Q: What does PET-MAD-S 1.6 (machine-learned potential) give for MgCdZnO3 in Imm2?
A: The cell volume per atom is 13 Å^3/atom.

Q: What does hybrid DFT (HSE06) give for CsAsS2 in Cm?
A: The computed minimum direct energy gap is 2.105 eV.

Q: What does DFT (r2SCAN) give for RbLa2TlSe4 in P-6m2?
A: The lowest zone-center optical phonon frequency (negative if imaginary) is 31.14 1/cm, the average high-frequency dielectric constant is 5.622, the mean long-wavelength refractive index is 2.371 and the birefringence (n_e − n_o) is -0.176.

Task: estimate the HSE06+D3(BJ) result for TaNb3S8 in C2/m.
Answer: bulk modulus 60 GPa